Simulation summary

Calculations on the In-Mn pair (In_Ga–Mn_Ga) in wurtzite gallium(III) nitride (charge 0, spin 2, about Cs symmetry, nucleus: Ga with 4 N at 1.94 to 1.95 Å, 3.15 Å from the atom with the most spin, mean of 2 alike) with HSE06 hybrid DFT (remark: the isotropic part lacks core polarization) yield a principal ⁶⁹Ga hyperfine value (smallest in size) of 13.4 MHz, a principal ⁶⁹Ga hyperfine value (middle in size) of 14.2 MHz and a principal ⁶⁹Ga hyperfine value (largest in size) of 16.5 MHz.